DFT results

* (116)-oriented Pt7SnSi2 surface (I4/mmm): RPBE RPBE adsorption energy of C 2.55 eV, RPBE adsorption energy of O 0.52 eV, DFT-RPBE ΔΔE_ads(C − O) 2.03 eV
* NiAuSn2 (P-3m1), neutral Sn vacancy: r2SCAN vacancy-induced change in total magnetic moment 0.00 μ_B
* Ni2TaAl (Fm-3m), He in an interstitial position: r2SCAN interstitial helium binding energy -4.81 eV, volume occupied by a single inserted He atom 8.2 Å³, M_tot(host cell + one He atom) − M_tot(host cell) 0.00 μ_B
* Zr12Si4CO32 (P1), no spin: r2SCAN theoretical density 5.47 g/cm³, crystal binding energy relative to isolated atoms 7.13 eV per atom
* (10-11)-oriented beta-cuprous thiocyanate surface (R3m): r2SCAN (remark: may be polar) E_surf 0.29 J m-2
* cubic GeTe (Fm-3m): HSEsol E_form -0.05 eV per atom; vs measured: GeTe (R3m): formation enthalpy -33.5 kJ/mol
* Ti5NbC4 (C2/m): r2SCAN theoretical density 5.13 g/cm³, energy above the convex hull of competing phases 75 meV atom⁻¹, crystal binding energy relative to isolated atoms 6.83 eV per atom, N(EF) 0.58 per eV per atom
* rock salt vanadium(IV) carbide: r2SCAN theoretical density 5.87 g/cm³, energy above the convex hull of competing phases 72 meV atom⁻¹, crystal binding energy relative to isolated atoms 6.68 eV per atom, N(EF) 0.54 per eV per atom; vs measured: density 5.7 g/cm³, cohesive energy 338 kcal/mol, or 7.33 eV per atom
* SrCaYRuO6 (P21): HSE06 theoretical Eg 2.45 eV
* Rb2Sn3O7 (Pnma): G0W0 with the Bethe-Salpeter equation (from r2SCAN) theoretical optical energy gap from BSE on top of G0W0 3.60 eV, lowest direct exciton energy (G0W0+BSE) 3.60 eV, theoretical exciton binding energy included in the optical gap 0.45 eV
* lithium azide (C2/m): r2SCAN+rVV10, without spin-orbit coupling, at 300 K conduction-band density of states effective mass 2.44 m₀, hole density-of-states effective mass 3.63 m₀
* SrZn4O5 (P3m1): r2SCAN+rVV10 magnetic moment 0.00 μ_B/atom
* YHf3N4 (P63/mmc), C in an interstitial position: r2SCAN M_tot(host cell + one C atom) − M_tot(host cell) 0.00 μ_B
* InTe (I4/mcm): HSEsol magnetic moment 0.00 μ_B/atom
* (110)-oriented rutile tin(IV) oxide surface (P42/mnm): band alignment in G0W0 (on r2SCAN's bands) E_vac − E_VBM at the G0W0 level 9.51 eV, electron affinity from one-shot GW 6.56 eV; vs measured: SnO2 (P42/mnm): ionisation energy 7.9 eV, electron affinity 4.8 eV
* (210)-oriented MgZn3Te4 surface (P-43m): r2SCAN+rVV10 E_surf 0.55 J m-2